Calculated properties

amorphous Ru60Al15C25, melt-quenched; DFT (PBEsol) (remark: some light atoms bonded to each other; not fully relaxed; a learned potential made the glass); smallest distance between two aluminum atoms 2.60 angstrom; minimum Al–C interatomic distance 2.07 angstrom; minimum Al–Ru interatomic distance 2.41 angstrom; smallest distance between two carbon atoms 1.43 angstrom; minimum C–Ru interatomic distance 1.89 angstrom; smallest distance between two ruthenium atoms 2.37 angstrom
As-vacancy defect near the interface of pseudomorphically strained In₀.₅Al₀.₅As on In₀.₅Ga₀.₅As(001), 9.5 Å into In₀.₅Ga₀.₅As from interface 2, local environment 2 Ga + 2 In; HSE06 hybrid DFT (remark: one site in one model; not converged with the cell's size; this method missed its lab check); effective correlation energy U for defect charge q = 0 -0.09 eV; effective correlation energy U for defect charge q = -1 0.48 eV
CH₃CCHC(CH₃)O adsorbed on the Al-terminated Ni₂Al₃(101̄1) surface; optB88-vdW//rev-vdW-DF2 (remark: the same calculation in rev-vdW-DF2 missed its lab check); formation energy referenced to gas-phase CH₄, H₂O and H₂ 2.89 eV
the reaction Mo(C6H6)2* → Mo(cyclo[CCHCHCHCHCH])(C6H6)* + H* on Mo(321) precovered with 1.2 C6H6 per nm², 1.67 nm² cell; rev-vdW-DF2 (remark: this method missed its lab check on clean surfaces' barriers; DFT didn't follow the whole path); energy of the activated complex relative to the reactant in the gas phase -4.16 eV
reaction of SiCl(CH₃)₃ with PH₃ to form CH₃SiCl(CH₃)PH₂ and CH₄ in the gas phase; CCSD(T)//ωB97X-D3(BJ); 298 K reaction enthalpy -14.1 kJ mol⁻¹
adsorbed Mg monomer at a type-B step (triangular microfacet) on Hf(0001); transition-state theory on PBEsol (remark: the same calculation in r2SCAN+rVV10 missed its lab check on barriers); intralayer hop rate per path on the terrace, 25 °C 3.2e+10 s⁻¹; intralayer hop rate per path on the terrace, 100 °C 8e+10 s⁻¹
perovskite BaZrO3 with 1 Sc for Zr and 1 interstitial H in 8 formula units, lowest arrangement found, stress-free, space group Pm, pseudocubic axes a ≤ b ≤ c, single domain at 0 K and fixed strain; DFT (PBEsol) (remark: the same calculation in r2SCAN+rVV10 missed its lab check); avg. static dielectric constant κ 48.5; zero-frequency relative permittivity along a 46.2; εb(0) 53.7; static dielectric constant along c 45.7
WC (space group P-6m2), WC-type structure, in tension along [2-1-13], other stresses relaxed; r2SCAN meta-GGA (remark: past the first instability in r2SCAN); transverse strain along [011̄0] at 15% tensile strain -2.7 %; transverse strain along [011̄0] at 17.5% tensile strain -3.0 %; transverse strain along [011̄0] at 20% tensile strain -3.2 %